Simulation summary

1. the gas-phase ligand exchange Co(EtCp)2 + AlH3 → CoH(EtCp) + AlH2(EtCp): ωB97X-D3(BJ) transition-state entropy at 298 K and 1 bar (relative to the separated reactants, doublet path, step 1 of 2) -156.2 J/(mol K), zero-point contribution to the transition-state enthalpy (relative to the separated reactants, doublet path, step 1 of 2) 7.9 kJ/mol
2. the gas-phase ligand exchange Sc(acac)3 + BH3 → ScH(acac)2 + BH2OC(CH3)(CHC(CH3)(O)), acac: acetylacetonate: ωB97X-D3(BJ) TS entropy at 298 K and 1 bar relative to separated reactants (singlet pathway, step 2 of 2) -160.9 J/(mol K), ZPE(TS) − ΣZPE(separated reactants) for step 2 of 2 on the singlet path 10.6 kJ mol⁻¹
3. gas-phase formation of Ir(NH2NH)Cl2 and HCl from IrCl3 and N2H4 by protonolysis: ωB97X-D3(BJ) TS entropy for step 2 of 2 at 298 K and 1 bar relative to the separated reactants, triplet path -176.0 J/(mol K), ΔZPE‡ of step 2 of 2, triplet, vs. separated reactants -2.8 kJ mol⁻¹
4. gas-phase formation of Pt(CH2CHCH2)I and CH3CHCH2 from Pt(CH2CHCH2)2 and HI by protonolysis: ωB97X-D3(BJ) TS entropy at 298 K and 1 bar relative to separated reactants (singlet pathway, step 1 of 2) -138.4 J/(mol K), ZPE(TS) − ΣZPE(separated reactants) for step 1 of 2 on the singlet path 3.6 kJ mol⁻¹
5. exchange reaction RhCl3(g) + SiH2Cl2(g) → RhHCl2(g) + SiHCl3(g): ωB97X-D3(BJ) (remark: a ground state's spin is unsure) transition-state entropy at 298 K and 1 bar (relative to the separated reactants, triplet path) -164.4 J/(mol K), zero-point contribution to the transition-state enthalpy (relative to the separated reactants, triplet path) 1.2 kJ/mol
6. the gas-phase oxidative addition Rh(CH2CHCH2)(CO) + H2S → RhH(CH2CHCH2)(SH)(CO): ωB97X-D3(BJ) singlet-path TS entropy at 298 K and 1 bar with respect to infinitely separated reactants -160.7 J/(mol K), ZPE(TS) − ZPE(reactants), singlet path, reactants at infinite separation 4.3 kJ mol⁻¹
7. the gas-phase ligand exchange Rh(CH3)F5 + Al(CH3)3 → Rh(CH3)2F4 + Al(CH3)2F: ωB97X-D3(BJ) (remark: a species has a lower, rearranged form; a species is a high-lying quartet, not what would really form) transition-state entropy at 298 K and 1 bar (relative to the separated reactants, quartet path, step 2 of 2) -165.6 J/(mol K), zero-point contribution to the transition-state enthalpy (relative to the separated reactants, quartet path, step 2 of 2) 1.3 kJ/mol
8. ligand-exchange channel of the gas-phase Hf(CH3O)4 + SiH3N(CH3)2 reaction leading to Hf(N(CH3)2)(CH3O)3 + SiH3OCH3: ωB97X-D3(BJ) singlet-path TS entropy at 298 K and 1 bar with respect to infinitely separated reactants -179.5 J/(mol K), ZPE(TS) − ZPE(reactants), singlet path, reactants at infinite separation 5.6 kJ mol⁻¹
9. exchange reaction RhCl3(g) + In(CH3)3(g) → Rh(CH3)Cl2(g) + In(CH3)2Cl(g): ωB97X-D3(BJ) (remark: a ground state's spin is unsure) singlet-path TS entropy at 298 K and 1 bar with respect to infinitely separated reactants -199.4 J/(mol K), ZPE(TS) − ZPE(reactants), singlet path, reactants at infinite separation 9.3 kJ mol⁻¹